Computed values

Compound, Case, Theory, Remark, Result
Ag segregant at the Σ11 (113)[11̄0] STGB in fcc Cu, one solute atom per 0.85 nm², DFT-r2SCAN, not checked against measurements, "surface segregation energy from a substitutional site in bulk Cu, solute at its most stable site on either fracture surface (negative if bound) -0.76 eV"
"Sn at the Cu/rock-salt TaN coincidence interface (Cu(111) ∥ TaN(111), Ta-terminated)", "one solute atom per 0.72 nm², matched at 13:9 surface cells, rotated by 13.9°, TaN strained by -2.3% and -2.3%", DFT-r2SCAN, "not checked against measurements; an idealized interface, with no sites tried inside the TaN; the partner has distorted; the conductor would break within itself first", "E_seg,FS (solute, bulk Cu substitutional site to Cu fracture surface, negative if bound) -1.51 eV"
Ti at the Cu(111)/TiN(111) coincidence interface with N-terminated TiN, "one solute atom per 0.66 nm², matched at 4:3 surface cells, rotated by 30°, TiN strained by -2.4% and -2.4%", DFT-r2SCAN, "not checked against measurements; an idealized interface, with no sites tried inside the TiN; the two sides sheared, so it depends on the coverage", "E_seg,FS (solute, bulk Cu substitutional site to Cu fracture surface, negative if bound) -0.02 eV"
tin at the coincidence-lattice interface between the (111) face of Cu and the (0001) face of Ru, "one solute atom per 0.72 nm², matched at 13:12 surface cells, rotated by 16.1°, Ru strained by -2.7% and -2.7%", DFT-r2SCAN, "not checked against measurements; an idealized interface, with no sites tried inside the Ru; the conductor would break within itself first", "E_seg,FS (solute, bulk Cu substitutional site to Cu fracture surface, negative if bound) -1.51 eV"